Simulation summary

According to GGA-PBE, SiGeN$_{2}$O (P2$_{1}$, no. 4) has an alloy formation enthalpy from the Cmc21 parent compounds Si$_{2}$N$_{2}$O and Ge$_{2}$N$_{2}$O of 3.406 meV per atom. According to DFT-LDA, ordered Si$_{0.5}$Ge$_{1.5}$N$_{2}$O (P1, no. 1) has an alloy formation enthalpy from the Cmc21 parent compounds Si$_{2}$N$_{2}$O and Ge$_{2}$N$_{2}$O of -1.387 meV per atom.